Crystal & Space group & System & Functional & Remark & Result \\
\hline
atomic F adsorbed on Ir(211) precovered with 16.4 Si per nm² & - & 1.09 nm² cell & rev-vdW-DF2 & the surface itself rearranges; the layer is metastable & shortest bond from adsorbate F to surface Si 1.62 Å \\
interstitial H near the interface of nitrided SiO2 on 4H-SiC(11-20) & - & 5.3 Å into the 4H-SiC from interface 2, bonded to 1 C + 1 Si at charge +1, bonded to 4 Si at charge -1 & HISS & one site in one model; its depth differs with its charge; the same calculation in HSE06 missed its lab check & effective correlation energy U (charge 0) -1.31 eV \\
substitutional Zr at the Ni site of the Σ5 (310)[001] symmetric tilt grain boundary in CsCl-type NiAl & - & solute coverage of one atom per 0.78 nm² & RPBE & not checked against measurements & Rice-Wang change in the work of separation per solute atom (negative if embrittling) (solute at its most stable site on either fracture surface) -0.31 eV \\
Cu adatom on freestanding monolayer 1T-SnS$_{2}$ & - & - & hybrid DFT (HSE06) & such sites, shapes and spins missed their lab check & height of the Cu atom above the sheet's outer atomic plane (charge +1) 0.43 Å; Bader charge of the Cu atom (charge +1) 0.46 e; net spin moment (charge 0) 1 μB; distance from the Cu atom to its nearest neighbour, S (charge 0) 2.26 Å; height of the Cu atom above the sheet's outer atomic plane (charge 0) 0.29 Å; Bader charge of the Cu atom (charge 0) 0.44 e \\
gaseous YCl3(OH2)⁻ & - & doublet, anion of: aquatrichloroyttrium & ωB97X-D3(BJ) & - & Hirshfeld charge on the Y atom 0.14 e; least positive Hirshfeld charge on one Cl atom -0.41 e; most positive Hirshfeld charge on one Cl atom -0.40 e; Hirshfeld charge on the aqua ligand 0.06 e; Hirshfeld spin population on the Y atom 0.92; Hirshfeld spin population on each Cl atom 0.02 \\
tetragonal hafnium silicate & I4$_{1}$/amd, tetragonal & F$_{i}$ & DFT (r2SCAN) & - & distance from the F atom to its nearest neighbour, Si (charge +1) 1.63 Å; distance from the F atom to its nearest neighbour, O (charge 0) 1.90 Å \\
one N atom replacing one O atom in amorphous Ga-Zn oxide (Ga:Zn atomic ratio 1:1) & - & site: O, original bonds: O–Ga 1.84 Å, O–Ga 1.89 Å, O–Zn 1.91 Å & DFT (r2SCAN) & a learned potential made the glass; not checked against measurements, and a related check on crystals missed; one site in one model & transition level above valence band (+1/-1) 0.82 eV \\
an adlayer of atomic P on Ni/Si-terminated NiSi(010) (axes b < a < c) & - & 1.16 nm² cell & RPBE//rev-vdW-DF2 & not checked against measurements & mean formation energy per adsorbate (14.7 per nm², against PH3(g) and H2(g)) -0.19 eV \\
wurtzite-type GaN(0001) layer contacted on both sides by grounded NiAl(110) electrodes & - & abrupt single-domain model, 8 cation planes across the film, CsCl-type NiAl lattice-matched to the film by strain, polarization pointing toward higher plane numbers & r2SCAN+rVV10 & not checked against measurements & out-of-plane polar cation-anion offset in cation plane 1 0.67 Å; out-of-plane polar cation-anion offset in cation plane 2 0.65 Å; out-of-plane polar cation-anion offset in cation plane 3 0.65 Å; out-of-plane polar cation-anion offset in cation plane 4 0.65 Å; out-of-plane polar cation-anion offset in cation plane 5 0.65 Å; out-of-plane polar cation-anion offset in cation plane 6 0.65 Å \\
β-Ga$_{2}$O$_{3}$ (space group C2/m) doped with 9.5×10²⁰ cm⁻³ Ge substituting for 2.5% of the Ga & - & neutral dopant in a periodic supercell, site coordinated by 4 O, undoped r2SCAN lattice parameters, C$_{s}$ site symmetry, without SOC & TASK on r2SCAN geometries & not checked against measurements; another form is close in energy, and other methods may prefer it & dopant scattering potential for electrons (rms matrix element times cell volume, between states 0.67 Å⁻¹ apart and 1.19 eV from the band edge) 100 eV Å³ \\
Nb(CH3)Cl2 adsorbed on Si-terminated NbSi2(10-12) & - & - & rev-vdW-DF2 & the surface itself rearranges & longest C-H bond length within the adsorbate 1.12 Å; longest Nb-Cl bond length within the adsorbate 2.51 Å \\
wurtzite-structure AlN with an overall cation-site B fraction of 25% and the dopants placed only in every other basal plane & - & σ = 0, Al$_{36}$B$_{12}$N$_{48}$ supercell & r2SCAN+rVV10 & - & longitudinal sound speed along c at open circuit 11.80 km/s \\